Simulation summary

| formula | space group | theory | result |
|---|---|---|---|
| Cs2RbHgH5 | I4/mcm | r²SCAN | m$_h$ (∥ ab) 0.90 mₑ; c-axis hole mass m$_h$,c 1.5 mₑ |
| AlFO4S | C2/c | r²SCAN | effective mass of holes at 7° to the bc-plane normal 2.4 mₑ; hole effective mass along the b axis 3.3 mₑ; m$_h$ at 7° to [001] 11 mₑ |
| SrP$_2$TeO$_8$ | No. 14 | r²SCAN | m$_h$ at 23° to [001] 6.2 mₑ; hole effective mass along the b axis 8.2 mₑ; hole effective mass m$_h$* at 12° to the [101] axis 9.5 mₑ |
| Cs$_5$As$_2$Br$_2$ | No. 64 | r2SCAN+rVV10 | c-axis hole mass m$_h$,c 35 mₑ; hole effective mass along the b axis 36 mₑ |